With transition-state theory on ωB97M-V//r2SCAN+rVV10, we obtain for the reaction O-H* + Hf(NMe2)4 → O-Hf(NMe2)3* + HNMe2 (with further changes of bonds; Hf(NMe2)4 = tetrakis(dimethylamido)hafnium) on amorphous Si2N2O functionalized with NH2 at 1.7/nm², OH at 3.4/nm² and NH at 3.4/nm² (surface cell area 1.18 nm², p = 10 Pa) (remark: r2SCAN+rVV10 missed its lab check on sticking probabilities; crowded by its periodic images; its edge-sharing tetrahedra may be unusually reactive; one patch of a glass that a learned potential made; other bonds change too; the adsorbed molecule has a nearly broken bond; the slab has a lower form; with estimated vibrations) a common logarithm of the net per-site reaction rate in s⁻¹ at 150 °C, competition from other reactions ignored of 4.1, a common logarithm of the net per-site reaction rate in s⁻¹ at 250 °C, competition from other reactions ignored of 4.0, a common logarithm of the net per-site reaction rate in s⁻¹ at 350 °C, competition from other reactions ignored of 2.7 and a common logarithm of the net per-site reaction rate in s⁻¹ at 450 °C, competition from other reactions ignored of 1.1.

With transition-state theory on r2SCAN+rVV10, we obtain for the reaction Hf(NMe2)4 → Hf(NMe2)3* + NMe2* (Hf(NMe2)4 = tetrakis(dimethylamido)hafnium) at a full inhibitor layer of 3-hexyne (bound by hexyne → C6H9* + ½ H2; 3.4 per nm²), less one molecule per cell, on W (110), bare (surface cell area 1.48 nm², p = 10 Pa) (remark: not checked against measurements; the product can fall back, so it assumes a further step that takes 1 s; with estimated vibrations) a common logarithm of the net per-site reaction rate in s⁻¹ at 150 °C, competition from other reactions ignored of -15.6, a common logarithm of the net per-site reaction rate in s⁻¹ at 250 °C, competition from other reactions ignored of -16.4 and a common logarithm of the net per-site reaction rate in s⁻¹ at 350 °C, competition from other reactions ignored of -16.9.